Q: What does TPSS give for MnFePtNi in Pmmm (at 3 GPa)?
A: The net spin moment is 0.00 μB per atom.

Task: estimate the r2SCAN result for GdCoGe$_3$ in I4mm (at the lattice parameters of LaCoGe$_3$).
Answer: net spin moment 1.39 μB per atom

Q: What does PBEsol give for FeB in Cmcm (uniaxial strain ∥ [010]: +1%)?
A: The net spin moment is 0.58 μB per atom.
As measured, unstrained FeB (FeB type, Pnma) has a saturation moment per atom of 0.56 μB (bulk magnetic measurements).

Q: What does PBEsol give for Ni$_5$FeCo$_4$ in P4/mmm (at the lattice parameters of Mn$_5$FeCo$_4$)?
A: The net spin moment is 1.30 μB per atom.

Task: estimate the MS1 result for Mn2FePtNi2 in P4mm.
Answer: net spin moment 2.08 μB per atom

Q: What does MGGAC give for MnFeNi$_4$Ga$_2$ in P4/mmm?
A: The net spin moment is 1.12 μB per atom.

Task: estimate the PBEsol result for SrFeBi2O6 in R3 (spins parallel).
Answer: net spin moment 0.40 μB per atom

Q: What does HSE06 give for Cu$_5$Fe in Cmmm?
A: The net spin moment is 0.57 μB per atom.

Q: What does HSEsol give for Mg$_2$GdLi in I4/mmm?
A: The net spin moment is 0.00 μB per atom.

Task: estimate the HSE12s result for NbMn$_8$Co$_3$ in P3m1 (remark: doubtful: the cell isn't fully relaxed).
Answer: net spin moment 3.22 μB per atom

Task: estimate the RS-DDH result for PbMn$_2$Cl$_6$ in P$\bar{3}$1m (uniaxial strain ∥ [0001]: +2%).
Answer: net spin moment 1.11 μB per atom

Q: What does r2SCAN give for HgMnTe$_2$ in P3m1 (remark: not the ground state)?
A: The net spin moment is 1.25 μB per atom.

Task: estimate the optB88-vdW result for Mn2SbBi in R-3m (on the lattice of Sc2SbBi).
Answer: net spin moment 2.01 μB per atom

Q: What does PBEsol give for FeAlSe$_3$ in Cmc2$_1$?
A: The net spin moment is 0.16 μB per atom.

Q: What does r2SCAN+rVV10 give for FePdNi in I4mm?
A: The net spin moment is 1.36 μB per atom.

Task: estimate the LDA result for Co$_5$Al in P$\bar{6}$2m (at 2 GPa).
Answer: net spin moment 1.01 μB per atom

Task: estimate the PBEsol result for Nd$_3$GeN in Pm$\bar{3}$m.
Answer: net spin moment 2.17 μB per atom

Task: estimate the PBEsol result for Na$_2$ScTiSe$_4$ in P2/m.
Answer: net spin moment 0.12 μB per atom

Q: What does HSE06 give for Cs$_2$KMoBr$_6$ in Fm$\bar{3}$m?
A: The net spin moment is 0.30 μB per atom.

Q: What does r2SCAN-L give for NpPd$_2$Si$_2$ in I4/mmm (biaxially strained by +2.4% in the (110) plane) (remark: not the ground state)?
A: The net spin moment is 0.77 μB per atom.

Task: estimate the PBEsol result for Fe$_3$Pt$_2$Ni$_3$ in P$\bar{4}$m2.
Answer: net spin moment 1.39 μB per atom

Q: What does LDA+U give for Ag2FeCuP2O8 in P-4 (+3% uniaxial strain along [001])?
A: The net spin moment is 0.36 μB per atom.

Q: What does PBEsol+SOC give for Li4MnVAs3O12 in P1?
A: The net spin moment is 0.33 μB per atom.

Q: What does PBEsol give for Mn$_4$FePtPd$_4$ in P4mm (at the lattice parameters of Mn$_4$FePtNi$_4$)?
A: The net spin moment is 1.56 μB per atom.